r2SCAN ΔSCF run on underdense amorphous InGaZnO4 of density 5.53 g/cm³, In atom (with a share of the trapped electrons; neighbours O at 2.16, 2.22, 2.23 and 2.26 Å; nearest metal Zn at 2.95 Å; 2.74 Å from the defect) at interstitial H (charge -1; as a hydroxyl; nearest metals In at 2.6 Å, In at 2.7 Å, In at 2.9 Å, Ga at 3.1 Å and In at 3.3 Å) (remark: not checked against measurements; a learned potential made the glass; metals trap two of the electrons, and in HSE06 such forms are almost never as stable as charge +1; without the cell's charged background, about 0.2 eV higher per unit of positive charge) finished: In 3d core-level binding energy shift relative to the In average in the defect-free film = -0.33 eV
r2SCAN ΔSCF run on amorphous In-Ga-Zn oxide (In:Ga:Zn = 2:3:1), random atom, defect-free (remark: not checked against measurements; a learned potential made the glass) finished: ΔBE(In 3d) relative to the In mean in the defect-free film (max of 4 sites) = 0.14 eV, dispersion (1 s.d.) of indium 3d core-level shifts among 4 sites = 0.36 eV, average O 1s binding energy shift of 16 sites with respect to the O average in the defect-free film = 0.05 eV, O 1s BE shift vs. the defect-free film's O mean (lowest of 16 sites) = -0.72 eV, ΔBE(O 1s) relative to the O mean in the defect-free film (max of 16 sites) = 0.65 eV, dispersion (1 s.d.) of oxygen 1s core-level shifts among 16 sites = 0.41 eV
LAK ΔSCF on r2SCAN geometries run on amorphous mixed oxide of indium, gallium and zinc in the atomic proportions 3:1:2, In atom (neighbours O at 2.05, 2.13, 2.19 and 2.26 Å; H at 1.82 Å; nearest metal In at 3.03 Å; 1.82 Å from the defect) at an O vacancy holding one H (charge +1; as H on metal; the missing O was bonded to 3 In and 1 Ga; nearest metals In at 2.0 Å, In at 2.2 Å, In at 2.3 Å, Ga at 2.8 Å and Zn at 3.2 Å) (remark: not checked against measurements; a learned potential made the glass; without the cell's charged background, about 0.2 eV higher per unit of positive charge) finished: In 3d core-level binding energy shift relative to the In average in the defect-free film = 0.46 eV
r2SCAN ΔSCF run on a-In-Zn-O (cation ratio In:Zn = 5:1), In atom (with a share of the trapped electrons; neighbours O at 2.05, 2.24, 2.27 and 2.31 Å; nearest metal In at 3.12 Å; 1.84 Å from the defect) at an O vacancy (charge 0; the missing O was bonded to 3 In and 1 Zn; nearest metals In at 1.8 Å, Zn at 2.4 Å, In at 2.6 Å, In at 2.7 Å and In at 3.0 Å) (remark: not checked against measurements; a learned potential made the glass; it may ionize in a larger cell) finished: In 3d core-level binding energy shift relative to the In average in the defect-free film = -0.48 eV